[r2SCAN+rVV10 with HSE06 band edges] I4/mmm Pt2Si(101) on Pnma Mg2SiO4(100) (remark: this method failed a lab check: a barrier's change between two metals on one substrate): Schottky barrier Φ_n = 4.06 eV, Schottky barrier Φ_p = 2.73 eV
[r2SCAN+rVV10 with HSE06 band edges] CuAlS2(101) [I-42d] contacted by Sc5Si3(10-10) [P63/mcm] (remark: this method failed a lab check: a barrier's change between two metals on one substrate): Schottky barrier Φ_n = 1.29 eV, Schottky barrier Φ_p = 1.85 eV
[r2SCAN with HSE06 band edges] CoSi2 on CdS(0001) (remark: this method failed a lab check: a barrier's change between two contacts on one III–V crystal; this method failed a lab check: a barrier's change between two nitrides or other such compounds on Si or Ge): Schottky barrier Φ_n = 0.51 eV, Schottky barrier Φ_p = 1.66 eV
[r2SCAN with HSE06 band edges] IrTe2/3C-SiC(110) Schottky contact (remark: this method failed its lab check): Schottky barrier Φ_n = 0.71 eV, Schottky barrier Φ_p = 1.51 eV
[r2SCAN with hybrid band edges] amorphous Sc0.9Ta0.1O1.6/4H-SiC (remark: a learned potential made the glass; this method failed a lab check: barrier for electrons): ΔE_c (Sc0.9Ta0.1O1.6 relative to 4H-SiC) = 0.425 eV
[r2SCAN with HSE06 band edges] ZrGe/CdTe(001) Schottky contact (remark: this method failed its lab check): Schottky barrier Φ_n = 0.51 eV, Schottky barrier Φ_p = 0.74 eV
[r2SCAN with HSE06 band edges] ScB12/N-terminated diamond(111) Schottky contact (remark: this method failed its lab check): Schottky barrier Φ_n = 2.98 eV, Schottky barrier Φ_p = 2.32 eV
[r2SCAN+rVV10 with HSE06 band edges] Sb(0001) on InTaO4(010) (wolframite structure): Schottky barrier Φ_n = 2.16 eV
[r2SCAN with hybrid band edges] amorphous Ta2O5 on InAlAs2 (remark: a learned potential made the glass; this method failed its lab check): ΔE_c (Ta2O5 relative to InAlAs2) = 0.984 eV, ΔE_v (barrier for holes) = 3.334 eV
[r2SCAN with HSE06 band edges] YGa2 on β-Ga2O3(001) (remark: this method failed its lab check): Schottky barrier Φ_n = 0.16 eV, Schottky barrier Φ_p = 4.03 eV
[r2SCAN with HSE06 band edges] Pt2Si on GaN(10-10) (remark: this method failed its lab check): Schottky barrier Φ_n = 0.63 eV, Schottky barrier Φ_p = 2.52 eV
[r2SCAN with HSE06 band edges] Ti5Si3 on Si(001), with segregated Pd (remark: this method failed its lab check): Schottky barrier Φ_n = 0.48 eV, Schottky barrier Φ_p = 0.64 eV
[r2SCAN with hybrid band edges] amorphous Al2Hf2O7/InGaAs2 (remark: a learned potential made the glass; this method failed its lab check): ΔE_c (Al2Hf2O7 relative to InGaAs2) = 3.043 eV, ΔE_v (barrier for holes) = 3.079 eV
[r2SCAN with HSE06 band edges] TiAl on InGaAs2(001) (remark: this method failed a lab check: a barrier's change between two contacts on one III–V crystal; this method failed a lab check: a barrier's change between two nitrides or other such compounds on Si or Ge): Schottky barrier Φ_n = -0.20 eV, Schottky barrier Φ_p = 0.72 eV
[r2SCAN+rVV10 with HSE06 band edges] Nb2O5(100)/Bi(0001) interface: Schottky barrier Φ_n = 0.32 eV
[r2SCAN+rVV10 with HSE06 band edges] CaAl4O7(100) [C2/c] contacted by TaN(10-10) [P-62m] (remark: this method failed a lab check: a barrier's change between two metals on one substrate): Schottky barrier Φ_n = 2.00 eV, Schottky barrier Φ_p = 3.88 eV
[r2SCAN+rVV10 with HSE06 band edges] WSSe monolayer (S side down)/Cu(100) (remark: this method failed a lab check: a barrier's change between two contacts, against spectra): Schottky barrier Φ_n = 0.497 eV, Schottky barrier Φ_p = 1.433 eV
[hybrid DFT (HSE06)] substitutional Sc on the Ni site at the NiSi2(001)/Si(001) interface, 1.69×10¹⁴/cm² (remark: another sort of site lies lower; the Fermi level reaches a band edge; a lone dopant may differ; an idealized interface; the same calculation in r2SCAN failed its lab check): Φ_Bn = 0.01 eV, hole barrier height = 1.14 eV
[r2SCAN+rVV10 with HSE06 band edges] monolayer PtSe2 on As(0001) (remark: this method failed a lab check: a barrier's change between two contacts, against spectra): Schottky barrier Φ_n = 0.361 eV, Schottky barrier Φ_p = 1.38 eV
[r2SCAN+rVV10 with HSE06 band edges] Si3Ge(112) [P-4m2] [diamond structure (110)] contacted by Ta2GaC(0001) [P63/mmc] (remark: this method failed a lab check: a barrier's change between two metals on one substrate): Schottky barrier Φ_n = 0.29 eV, Schottky barrier Φ_p = 0.53 eV
[r2SCAN with HSE06 band edges] ErS on CdTe(001) (remark: this method failed its lab check; 4f levels left out): Schottky barrier Φ_n = 0.59 eV, Schottky barrier Φ_p = 0.66 eV
[r2SCAN+rVV10 with HSE06 band edges] P-6m2 LiPd(10-11) on R-3c CaCO3(10-14) (remark: this method failed a lab check: a barrier's change between two metals on one substrate): Schottky barrier Φ_n = 2.95 eV, Schottky barrier Φ_p = 4.19 eV
[hybrid DFT (HSE06)] P_Si at the PtSi(001)/Si(001) interface, 0.84×10¹⁴/cm² (remark: an idealized interface; the same calculation in r2SCAN failed its lab check): Φ_Bn = 0.75 eV, hole barrier height = 0.40 eV
[r2SCAN+rVV10 with HSE06 band edges] InN(11-20) [P63mc] contacted by V(100) [Im-3m] (remark: this method failed a lab check: a barrier's change between two metals on one substrate): Schottky barrier Φ_n = -0.66 eV, Schottky barrier Φ_p = 1.34 eV